compound	space group	functional	result
Ta4NbRh5	P4/mmm	DFT-r2SCAN	partial DOS of Ta 5d states at E_F per eV and Ta atom 0.88; partial DOS of Nb 4d states at E_F per eV and Nb atom 0.89; partial DOS of Rh 4d states at E_F per eV and Rh atom 0.37
La2In3Ga	Fmmm	DFT-r2SCAN	partial DOS of La 5d states at E_F per eV and La atom 0.88; partial DOS of La 4f states at E_F per eV and La atom 0.061; partial DOS of In 5s states at E_F per eV and In atom 0.013; partial DOS of In 5p states at E_F per eV and In atom 0.20; partial DOS of Ga 4s states at E_F per eV and Ga atom 0.012; partial DOS of Ga 4p states at E_F per eV and Ga atom 0.20
CuAg14Zn	Amm2	DFT-r2SCAN	partial DOS of Cu 3d states at E_F per eV and Cu atom 0.092; partial DOS of Ag 4d states at E_F per eV and Ag atom 0.042; partial DOS of Zn 3d states at E_F per eV and Zn atom 0.005
Ni3Al2Si	No. 65	DFT-r2SCAN	partial DOS of Ni 3d states at E_F per eV and Ni atom 0.42; partial DOS of Al 3p states at E_F per eV and Al atom 0.18; partial DOS of Si 3p states at E_F per eV and Si atom 0.29
LaYPdAg	No. 216	DFT-r2SCAN	partial DOS of La 5d states at E_F per eV and La atom 0.86; partial DOS of La 4f states at E_F per eV and La atom 0.12; partial DOS of Y 4d states at E_F per eV and Y atom 0.98; partial DOS of Pd 4d states at E_F per eV and Pd atom 0.22; partial DOS of Ag 4d states at E_F per eV and Ag atom 0.070
NaBa3RhO6	No. 167	DFT-r2SCAN	partial DOS of Ba 5d states at E_F per eV and Ba atom 0.027; partial DOS of Rh 4d states at E_F per eV and Rh atom 0.64; partial DOS of O 2p states at E_F per eV and O atom 0.10
Ba3Rh4Sb4	No. 71	r2SCAN+rVV10	partial DOS of Ba 5d states at E_F per eV and Ba atom 0.38; partial DOS of Rh 4d states at E_F per eV and Rh atom 0.84; partial DOS of Sb 5s states at E_F per eV and Sb atom 0.028; partial DOS of Sb 5p states at E_F per eV and Sb atom 0.56
Cu3Te2	No. 113	DFT-r2SCAN	partial DOS of Cu 3d states at E_F per eV and Cu atom 0.45; partial DOS of Te 5s states at E_F per eV and Te atom 0.014; partial DOS of Te 5p states at E_F per eV and Te atom 1.17